Simulation summary

Hf2ZrTiS8 (C2/m) / MACE-MPA-0+D3(BJ) (machine-learned potential) / bulk modulus K: 46 GPa
monoclinic BiSbTe3 (P2/m), isolated sheet, 3 monolayers / PBE+D3 / VBM depth below vacuum: 4.7 eV
Ga8Te4Se3S (P3m1), neutral Se vacancy (site 1 of 3), 48-atom cell / PBE+D3(BJ) / calculated occupied-unoccupied gap: 0.199 eV
trigonal SnSi2(11-20) surface (P3m1), 4.1 Å thick hydrogen-passivated film / DFT (PBE) / electron affinity (EA): 2.9 eV
hexagonal ordered NbW0.5Mo0.5S4 (P-6m2) / rev-vdW-DF2 (remark: doubtful) / mean density of states in a window of roughly ±0.4 eV centred on E_F: 0.361 states/eV per atom
triclinic ReSb4(010) surface (P-1), 6.5 Å thin film / PET-OMAD-S (machine-learned potential) / specific surface energy: 0.5 J/m²
rhombohedral ordered Mg0.5Zn0.5O(11-20) surface (R-3m), 7.4 Å thin film / DFT (PBE) / electron affinity (EA): 3.5 eV
orthorhombic Si3GeSn2(100) surface (Imm2), 4.1 Å thick hydrogen-passivated film / DFT (PBEsol) / VBM depth below vacuum: 4.9 eV
Cd2SnO4 (Pbam), (010) surface, 5.0 Å film / DFT (PBEsol) / electron affinity (EA): 4.8 eV
trigonal ordered Sn0.25Si1.75GeC (P3m1), Si-site Ga (site 4 of 7), x_Ga = 14.3% / AM05 / mean density of states in a window of roughly ±0.4 eV centred on E_F: 0.137 states/eV per atom
tetragonal Ga2AlBi3(100) surface (I-4m2), 6.7 Å thin film / DFT (PBE) / work function: 4.4 eV
LaPtIn (P-62m), (10-10) surface, 19.8 Å film / DFT (PBEsol) / mean density of states in a window of roughly ±0.2 eV centred on E_F: 0.774 states/eV per atom